Task: estimate the r2SCAN with semicore states result for an O atom (bonded to 3 In and 1 Zn at 2.01 to 2.20 Å) in amorphous 10:1:1 indium-gallium-zinc oxide (sample 6, generated by quenching, no defect introduced) (remark: such values missed their lab check; a learned potential made the glass).
Answer: oxygen-17 quadrupolar coupling C_Q 4.90 MHz

Q: What does optB88-vdW//rev-vdW-DF2 give for CH3CH2OH on Cp-precovered Mo(110) (2.3 Cp/nm²) (1.75 nm² surface supercell) (remark: the same calculation in rev-vdW-DF2 missed its lab check on clean surfaces)?
A: The ΔE_ads (negative for stable adsorption) is -0.88 eV.

Task: estimate the r2SCAN with half a core hole result for an O atom (neighbours In at 2.11 Å (which has 5 O), In at 2.25 Å (6 O), In at 2.30 Å (5 O), In at 2.34 Å (6 O); 2.25 Å from the defect) at an O vacancy (charge +2; the missing O was bonded to 4 In; nearest metals In at 2.3 Å, In at 2.7 Å, In at 2.7 Å, In at 2.8 Å and In at 3.4 Å) in amorphous indium-zinc oxide (5:1 In:Zn) (remark: such values missed their lab check; a learned potential made the glass).
Answer: oxygen K-edge absorption threshold shift ΔE relative to the same atom in the absence of the defect 0.21 eV and shift of the intensity-weighted mean energy of the O K-edge absorption vs. the same atom with the defect absent -0.44 eV

Q: What does HSE06-D3(BJ)//r2SCAN+rVV10 give for the reaction Al(tfac)2* + F* → AlF(tfac)2(g) (tfac = trifluoroacetylacetonate) at the added Al atom (originally bonded to 5 F) on alpha-AlF3 (01-12) slab with one surplus AlF3 formula unit on the surface (surface unit cell of 1.92 nm²) (remark: not checked against measurements)?
A: The energy change on desorption of the etch product is 3.40 eV.

Q: What does PBEsol give for the band of the symmetric C-H stretch of CH2 bonded to C and O (3 modes per cell) at the reacting site after the step O-H* + Si(OEt)4 → O-Si(OEt)3* + EtOH on amorphous InGaZnO4 with 6.9 OH per nm² (1.2 nm² cell) (remark: not checked against measurements; one small patch, and a learned potential made the glass; the product may have lower forms)?
A: The out-of-plane IR intensity per cell is 27 km/mol.

Task: estimate the BEEF-vdW on rescaled rev-vdW-DF2 geometries result for outward diffusion of O at the Si-terminated NbSi2(10-12) surface (1.0 O atoms/nm², from its most stable site up to 2.15 Å deep to that on the surface) (remark: not checked against measurements; the saddle leads to a state with a displaced host atom).
Answer: overall electronic energy barrier (w/o ZPVE) 0.08 eV

Q: What does rev-vdW-DF2 give for the band of the in-plane vibration of H bonded to three Rh (the higher in wavenumber of 2 such; one mode per cell) at the reacting site before the step NMe2* + H* → HNMe2 (earlier: HNMe2 dissociates at a bond to H) on Rh(111) (clean) (1.0 nm² supercell) (remark: such values missed their lab check in r2SCAN+rVV10)?
A: The vibrational frequency in the harmonic approximation is 810 cm-1.

Task: estimate the ωB97X-D3(BJ) result for the gas-phase oxidative addition of CH4 to Ir(CH2CHCH2)(CO)3 to form IrH(CH2CHCH2)(CH3)(CO)3.
Answer: separation in the product of the carbon and hydrogen atoms whose bond was cleaved 2.57 Å, C–H Mayer bond order in the product (broken bond) 0.04, r(Ir–C) for the bond formed in the product 2.14 Å, Ir-C Mayer BO (bond formed, product) 0.81, r(Ir–H) for the bond formed in the product 1.61 Å and Ir-H Mayer BO (bond formed, product) 0.81